First-principles data

Nd<sub>8</sub>CaS<sub>9</sub>F<sub>8</sub> in P4/nmm, No. 129 by r2SCAN → density ρ 5.67 g/cm³, formation energy with respect to competing phases 10 meV per atom
PbSiO<sub>4</sub> in I4<sub>1</sub>/amd, No. 141 by r2SCAN+rVV10 → density ρ 7.20 g/cm³, E<sub>coh</sub> per atom 5.15 eV per atom
Ta<sub>2</sub>Y<sub>3</sub>Si<sub>3</sub> in P6<sub>3</sub>/mcm, No. 193 by r2SCAN → density ρ 7.36 g/cm³, formation energy with respect to competing phases 136 meV per atom, E<sub>coh</sub> per atom 5.89 eV per atom, DOS at E<sub>F</sub> 0.58 per eV per atom
Pt<sub>6</sub>ThB<sub>2</sub> in R-3m, No. 166 by r2SCAN → density ρ 16.80 g/cm³, formation energy with respect to competing phases 31 meV per atom, E<sub>coh</sub> per atom 6.55 eV per atom, DOS at E<sub>F</sub> 0.20 per eV per atom
PbZrMo2S6 in P63/mcm by r2SCAN → density ρ 5.30 g/cm³, formation energy with respect to competing phases 23 meV per atom, E<sub>coh</sub> per atom 4.85 eV per atom
PtRh<sub>2</sub>Re in P4mm, No. 99 by PBEsol → density ρ 17.29 g/cm³, DOS at E<sub>F</sub> 1.05 per eV per atom
Ti<sub>5</sub>CN<sub>6</sub> in R-3m, No. 166 by r2SCAN → density ρ 4.80 g/cm³, E<sub>coh</sub> per atom 6.48 eV per atom, DOS at E<sub>F</sub> 0.42 per eV per atom
ZrInS<sub>2</sub> in R-3m, No. 166 by r2SCAN → density ρ 4.52 g/cm³, formation energy with respect to competing phases 30 meV per atom, E<sub>coh</sub> per atom 4.82 eV per atom, DOS at E<sub>F</sub> 0.46 per eV per atom
NiBa<sub>2</sub>Si in Cmcm, No. 63 by r2SCAN → density ρ 5.43 g/cm³, E<sub>coh</sub> per atom 3.61 eV per atom, DOS at E<sub>F</sub> 0.29 per eV per atom
Cs2Ge2O3 in I213 by r2SCAN → density ρ 4.78 g/cm³, formation energy with respect to competing phases 62 meV per atom, E<sub>coh</sub> per atom 4.08 eV per atom
Ag<sub>4</sub>BaS<sub>3</sub> in P1, No. 1 by r2SCAN+rVV10 → density ρ 6.23 g/cm³, E<sub>coh</sub> per atom 3.68 eV per atom
RhLaGe in Pmmn, No. 59 by r2SCAN+rVV10 → density ρ 8.06 g/cm³, formation energy with respect to competing phases 42 meV per atom, E<sub>coh</sub> per atom 5.65 eV per atom, DOS at E<sub>F</sub> 0.63 per eV per atom